DFT results

crystal & symmetry & functional & result \\
\hline
Ba$_{3}$MoN$_{4}$ & No. 61 & r²SCAN shifted to the HSE06 gap & refractive index at 589 nm (along a) 2.46; refractive index at 589 nm (along b) 2.49; refractive index at 589 nm (along c) 2.53 \\
Rb$_{2}$TlSb & No. 11 & r²SCAN+rVV10 shifted to the HSE06 gap & refractive index at 589 nm (at 38° from c) 2.08; refractive index at 589 nm (at 18° from a) 3.09; refractive index at 589 nm (along b) 3.44 \\
RbYGeSe3 & P21/m & r²SCAN+rVV10 shifted to the HSE06 gap & refractive index at 589 nm (at 25° from c) 2.53; refractive index at 589 nm (at 45° from a) 2.64; refractive index at 589 nm (along b) 3.93 \\
CuAu-ordered Ga$_{0.5}$Al$_{0.5}$As & No. 115 & r²SCAN shifted to the HSE06 gap & refractive index at 589 nm (across c) 3.44; refractive index at 589 nm (along c) 3.46 \\
K3Y2US6 & C2/m & r²SCAN+rVV10 shifted to the HSE06 gap & refractive index at 589 nm (along b) 1.96; refractive index at 589 nm (along a) 1.96; refractive index at 589 nm (perpendicular to the ab plane) 2.09 \\
C$_{13}$H$_{21}$NaO$_{4}$ & No. 1 & r²SCAN+rVV10 shifted to the HSE06 gap & refractive index at 589 nm (at 44° from b) 1.57; refractive index at 589 nm (at 3° from a) 1.66; refractive index at 589 nm (at 41° from c) 1.70 \\
FrCu$_{2}$Cl$_{6}$ & No. 12 & r²SCAN+rVV10 shifted to the HSE06 gap & refractive index at 589 nm (at 41° from c) 2.21; refractive index at 589 nm (at 48° from a) 2.30; refractive index at 589 nm (along b) 1.76 \\
K$_{2}$U(PO$_{4}$)$_{2}$ & No. 147 & r²SCAN+U shifted to the HSE06 gap & refractive index at 589 nm (across c) 1.60; refractive index at 589 nm (along c) 1.61 \\
RbNp(PO$_{4}$)$_{2}$ & No. 147 & r²SCAN shifted to the HSE06 gap & refractive index at 589 nm (across c) 1.78; refractive index at 589 nm (along c) 1.81 \\
ordered Ga$_{0.5}$Al$_{0.5}$Se & No. 140 & r²SCAN shifted to the HSE06 gap & refractive index at 589 nm (across c) 3.37; refractive index at 589 nm (along c) 3.56 \\
CdAt2 & R-3m & r²SCAN shifted to the HSE06 gap + SOC & refractive index at 589 nm (across c) 2.91; refractive index at 589 nm (along c) 2.80 \\
Sr$_{2}$Ti$_{6}$O$_{11}$N$_{2}$ & No. 8 & r²SCAN shifted to the HSE06 gap & refractive index at 589 nm (at 22° from c) 2.27; refractive index at 589 nm (along b) 2.34; refractive index at 589 nm (at 30° from a) 2.49 \\
Ba$_{2}$InSbTe$_{5}$ & No. 36 & r²SCAN+rVV10 shifted to the HSE06 gap & refractive index at 589 nm (along a) 4.83; refractive index at 589 nm (along b) 3.46; refractive index at 589 nm (along c) 4.07 \\
LaBePuN$_{3}$ & No. 2 & r²SCAN shifted to the HSE06 gap & refractive index at 589 nm (at 34° from a) 2.88; refractive index at 589 nm (at 28° from b) 3.49; refractive index at 589 nm (at 43° from c) 3.57 \\
Ga2GeSe4 & Cccm & r²SCAN shifted to the HSE06 gap & refractive index at 589 nm (along a) 3.60; refractive index at 589 nm (along b) 3.93; refractive index at 589 nm (along c) 4.05 \\
AgMg$_{2}$AlSe$_{4}$ & No. 121 & r²SCAN+rVV10 shifted to the HSE06 gap & refractive index at 589 nm (across c) 2.38; refractive index at 589 nm (along c) 2.33 \\
GdCl$_{2}$ & No. 160 & r²SCAN+rVV10 shifted to the HSE06 gap & refractive index at 589 nm (across c) 3.07; refractive index at 589 nm (along c) 2.03 \\
Rb$_{3}$MnO$_{4}$ & No. 5 & r²SCAN+U shifted to the HSE06 gap & refractive index at 589 nm (nearly perpendicular to the ab plane) 1.76; refractive index at 589 nm (at 5° from a) 1.77; refractive index at 589 nm (along b) 1.77 \\
Ag$_{2}$GeSiTe$_{4}$ & No. 42 & r²SCAN+rVV10 shifted to the HSE06 gap & refractive index at 589 nm (along a) 3.25; refractive index at 589 nm (along b) 2.04; refractive index at 589 nm (along c) 3.53 \\
TlNpSnCl$_{6}$ & No. 163 & r²SCAN+rVV10 shifted to the HSE06 gap & refractive index at 589 nm (across c) 1.89; refractive index at 589 nm (along c) 1.83 \\
Gd$_{2}$Cu$_{2}$O$_{2}$TeSe & No. 99 & r²SCAN shifted to the HSE06 gap & refractive index at 589 nm (across c) 3.10; refractive index at 589 nm (along c) 2.96 \\
anti-La2O3-type Mg$_{3}$Sb$_{2}$ & - & r²SCAN+rVV10 shifted to the HSE06 gap & refractive index at 589 nm (across c) 4.15; refractive index at 589 nm (along c) 4.86 \\
C$_{24}$H$_{18}$BrCo$_{2}$KO$_{8}$ & No. 2 & r²SCAN+rVV10 shifted to the HSE06 gap & refractive index at 589 nm (at 35° from c) 1.80; refractive index at 589 nm (at 35° from a) 1.83; refractive index at 589 nm (at 41° from b) 1.99 \\
BaScBS$_{4}$ & No. 11 & r²SCAN shifted to the HSE06 gap & refractive index at 589 nm (at 44° from c) 2.50; refractive index at 589 nm (along b) 2.56; refractive index at 589 nm (at 26° from a) 2.61 \\
KPF6 & R-3 & r²SCAN shifted to the HSE06 gap & refractive index at 589 nm (across c) 1.38; refractive index at 589 nm (along c) 1.39 \\
Cs$_{2}$RbI$_{3}$ & No. 164 & r²SCAN+rVV10 shifted to the HSE06 gap & refractive index at 589 nm (across c) 1.73; refractive index at 589 nm (along c) 1.74 \\
C$_{30}$H$_{10}$Eu$_{4}$O$_{26}$ & No. 2 & r²SCAN+rVV10 shifted to the HSE06 gap & refractive index at 589 nm (at 7° from a) 1.90; refractive index at 589 nm (nearly perpendicular to the ab plane) 2.05; refractive index at 589 nm (at 23° from b) 2.16 \\
Sr$_{4}$GdBiO$_{8}$ & No. 10 & r²SCAN shifted to the HSE06 gap & refractive index at 589 nm (at 36° from c) 1.73; refractive index at 589 nm (along b) 2.08; refractive index at 589 nm (at 37° from a) 2.08 \\
FeOF & No. 14 & r²SCAN+U shifted to the HSE06 gap & refractive index at 589 nm (at 6° from a) 2.00; refractive index at 589 nm (along b) 2.09; refractive index at 589 nm (nearly perpendicular to the ab plane) 2.15 \\
CsRbSiS3 & C2/m & r²SCAN+rVV10 shifted to the HSE06 gap & refractive index at 589 nm (along b) 1.89; refractive index at 589 nm (at 26° from a) 1.98; refractive index at 589 nm (at 63° from c) 1.99 \\
CsK$_{2}$ReO$_{4}$ & No. 82 & r²SCAN shifted to the HSE06 gap & refractive index at 589 nm (across c) 1.93; refractive index at 589 nm (along c) 1.84 \\
CoZrSbO$_{6}$ & No. 102 & r²SCAN+U shifted to the HSE06 gap & refractive index at 589 nm (across c) 2.26; refractive index at 589 nm (along c) 2.29 \\